First-principles data

| crystal | system | method | d(Zn–O) at the TS (bond formed) [Å] | d(Si–C) at the TS (bond formed) [Å] | TS bond length of the Si–O bond that is cleaved [Å] | TS bond length of the Zn–C bond that is cleaved [Å] | lower bound on ν‡ (imaginary mode, absolute value) [cm-1] |
|---|---|---|---|---|---|---|---|
| hydroxylated α-Al2O3(0001), with 15.3 bridging OH per nm² | reaction O-SiMe3* + ZnEt2 → O-ZnEt* + SiMe3Et (inhibitor's displacement; following O-H* + SiMe3(NMe2) → O-SiMe3* + HNMe2; the grafted Si is bonded to one O of the surface), 1.37 nm² cell | r²SCAN+rVV10 | 2.12 | 3.07 | 2.45 | 2.09 | 201 |